Calculated properties

We ran r²SCAN0 on Al2Ga2N2PAs [Amm2] (Amm2 order with 67% unlike pairs) (remark: doubtful: it includes the strain energy of another functional's geometry) and found that its energy relative to the Cm order is -4.144 meV/atom.
When Y₂Au₂ZnHg₂ [P1̄] (ordered, space group P1̄, 75% unlike pairs) is calculated with PET-MAD-S 1.6 (machine-learned potential) (remark: doubtful: a label or description may not fit the structure that was computed), the energy relative to the Cm order is -2.435 meV/atom.
When SrVSbO₆ [P1̄] (ordered, space group P1̄, 67% unlike pairs) is calculated with revTPSS (remark: doubtful: it includes the strain energy of another functional's geometry), the energy relative to the Cm order is -2.962 meV/atom.
When LiCdInTe2Se [P1] (P1 order with 56% unlike pairs) is calculated with HSE06 hybrid DFT, the energy relative to the Cm order is 12.55 meV/atom.
When Ba2Sr2SnS5 [P1] (P1 order with 50% unlike pairs) is calculated with DFT (PBEsol) (remark: doubtful: the cells may differ in a second way, such as a distortion that only some of them made, so their differences needn't come from the stated change), the energy relative to the Cm order is -8.891 meV/atom.
When GaAlBSb3 [Cc] (P1 order with 71% unlike pairs) is calculated with DFT-LDA (remark: doubtful: it includes the strain energy of another functional's geometry), the energy relative to the Cm order is -19.00 meV/atom.
We ran r2SCAN meta-GGA on Cu₂HgGeSe₃Te [Amm2] and found that its energy relative to the Cm order is 6.883 meV/atom.
When ordered InAs₀.₅P₀.₅ [Pmn2₁] is calculated with PBEsol+D3(BJ) (remark: doubtful: it includes the strain energy of another functional's geometry), the energy relative to the Cm order is -0.958 meV/atom.
We ran PET-MAD-S 1.6 (machine-learned potential) on HfZr3Si8 [Pm] and found that its energy relative to the Cm order is -0.286 meV/atom.
We ran DFT-LDA on Ta₃WB₄ [P1̄] (remark: doubtful: it includes the strain energy of another functional's geometry) and found that its energy relative to the Cm order is 2.313 meV/atom.
When Cu₃AsSeS₃ [Aem2] is calculated with HSE06 hybrid DFT (remark: doubtful: it includes the strain energy of another functional's geometry), the energy relative to the Cm order is 0.789 meV/atom.
When LiCu₂TaSeS₃ [C2] is calculated with sX-LDA (remark: doubtful: it includes the strain energy of another functional's geometry), the energy relative to the Cm order is 1.094 meV/atom.
When ordered Mg₀.₄Cd₀.₄Zn₀.₂S [P1] (ordered, space group P1, 60% unlike pairs) is calculated with sX-LDA (remark: doubtful: it includes the strain energy of another functional's geometry), the energy relative to the Cm order is -1.246 meV/atom.
We ran DFT (PBEsol) on ordered NaBa₀.₅Sr₀.₅BO₃ [C2/m] (ordered, space group C2/m, 60% unlike pairs) and found that its energy relative to the Cm order is -2.420 meV/atom.
We ran DFT (PBEsol) on Ag2CdGeS3Te [Pm] and found that its energy relative to the Cm order is 4.152 meV/atom.
When ordered Mg₀.₅Hg₀.₅Se [Pm] is calculated with PET-OMAD-S (machine-learned potential), the energy relative to the Cm order is 0.835 meV/atom.
When Ag₂HgSnS₃Se [Pm] is calculated with LC-ωPBE (remark: doubtful: it includes the strain energy of another functional's geometry), the energy relative to the Cm order is 180.6 meV/atom.
We ran HISS on BaAg2SiS3Se [P21] (remark: doubtful: it includes the strain energy of another functional's geometry) and found that its energy relative to the Cm order is -0.042 meV/atom.
When Pt3AgAu [Cm] (R3m order) is calculated with DFT-LDA (remark: doubtful: it includes the strain energy of another functional's geometry), the energy relative to the Cm order is 11.65 meV/atom.
When Sc₂AlNbO₇ [C2/m] (ordered, space group C2/m, 0% unlike pairs) is calculated with SCAN (remark: doubtful: it includes the strain energy of another functional's geometry), the energy relative to the Cm order is 86.61 meV/atom.
We ran DFT-LDA on ordered SnS₁.₅Se₀.₅ [Pm] and found that its energy relative to the Cm order is -0.223 meV/atom.
We ran SevenNet-l3i5 (machine-learned potential) on CaZn3O4 [Cm] (P1 order with 46% unlike pairs) (remark: doubtful: a label or description may not fit the structure that was computed) and found that its energy relative to the Cm order is -18.01 meV/atom.
When Sn₂GeTeSe₃ [P1] (ordered, space group P1, 46% unlike pairs) is calculated with rVV10 (remark: doubtful: it includes the strain energy of another functional's geometry), the energy relative to the Cm order is 1.692 meV/atom.
We ran PET-OMat-S (machine-learned potential) on CoRuCu₁₀ [Cm] (Imm2 ordered phase) and found that its energy relative to the Cm order is -7.847 meV/atom.